Calculated properties

Experiment gives GaAs (F-43m) an electron affinity of 4.05 eV (revised for more recent band gap values). Calculations on a WZ gallium(III) arsenide(112̄0) slab (8.0 Å slab) with PBE+D3 yield an electron affinity of 3.60 eV. Calculations on a 2D form of Sb₃GaS₄Te₂ with hybrid DFT (HSE06) (remark: doubtful) yield an electron affinity of 4.20 eV. With DFT (PBEsol), we obtain for a 2D form of GeBiSbTe₄ (space group R3m) (2-layer slab) (remark: doubtful) an electron affinity of 4.33 eV. Measurements on La2O3 (P-3m1) find an electron affinity of 1.9 eV. With hybrid DFT (HSE06), we obtain for a hexagonal lanthana(001) slab (space group P3̄m1) (18.1 Å slab) an electron affinity of 1.06 eV.